First-principles data

| Formula | Functional | Remark | Result |
|---|---|---|---|
| film of I$\bar{4}$2d zinc germanium arsenide (100) on Pm$\bar{3}$m barium stannate (100), coincidence cell 2 | r2SCAN+rVV10 | - | W$_{sep}$ 1.43 J/m2; minimum atom–atom distance between film and substrate 1.77 Å; interfacial dipole energy -0.249 eV |
| film of P6$_{3}$/mmc Mo$_{2}$GaC (0001) on Fm$\bar{3}$m magnesium sulfide (100) | r2SCAN+rVV10 | this method failed a lab check: work of separation | W$_{sep}$ 1.78 J/m2 |
| P42/mnm TaO2(100) on Fm-3m HfO2(110) | r2SCAN+rVV10 | this method failed a lab check: work of separation | W$_{sep}$ 1.98 J/m2 |
| Im-3m Na(100) on P4/mmm MnPd(001) | r2SCAN+rVV10 | - | W$_{sep}$ 1.42 J/m2; minimum atom–atom distance between film and substrate 2.88 Å; interfacial contact potential -2.01 eV |
| film of Fm$\bar{3}$m gold (111) on P2$_{1}$2$_{1}$2$_{1}$ KAs (010), coincidence cell 2 | r2SCAN+rVV10 | this method failed a lab check: work of separation | W$_{sep}$ 0.676 J/m2 |
| P-6m2 MoC(10-10) on P63/mmc Be(0001) | r2SCAN+rVV10 | - | W$_{sep}$ 4.57 J/m2; minimum atom–atom distance between film and substrate 1.72 Å; interfacial contact potential -0.0790 eV |
| film of Pm$\bar{3}$m CuAu$_{3}$ (110) on Fdd2 Ba$_{3}$P$_{4}$ (010) | r2SCAN+rVV10 | this method failed a lab check: work of separation | W$_{sep}$ 1.58 J/m2 |
| film of P6$_{3}$/mmc ruthenium (10$\bar{1}$1) on F$\bar{4}$3m boron arsenide (110) | r2SCAN+rVV10 | this method failed a lab check: work of separation | W$_{sep}$ 3.71 J/m2 |
| cobalt (0001)/SrO-terminated cubic perovskite-type strontium titanate (001) | r2SCAN+rVV10 | this method failed a lab check: a work of adhesion's change between two substrates | W$_{sep}$ 0.980 J/m2; W$_{adh}$ (upper limit 2 × metal surface energy) 0.975 J/m2; Young contact angle θ$_{Y}$ 128 deg |
| film of Im$\bar{3}$m vanadium (110) on P4/nmm TaMoN (001), coincidence cell 2 | r2SCAN+rVV10 | - | W$_{sep}$ 3.70 J/m2; minimum atom–atom distance between film and substrate 1.99 Å; interfacial contact potential 2.22 eV |
| film of P6$_{3}$/mmc carbon (0001) on Cmcm tin selenide (010) | r2SCAN+rVV10 | this method failed a lab check: work of separation | W$_{sep}$ 0.352 J/m2 |
| film of C2/m tantalum diantimonide (001) on Cmc2$_{1}$ bismuth metasilicate (100) | r2SCAN+rVV10 | this method failed a lab check: work of separation | W$_{sep}$ 2.75 J/m2 |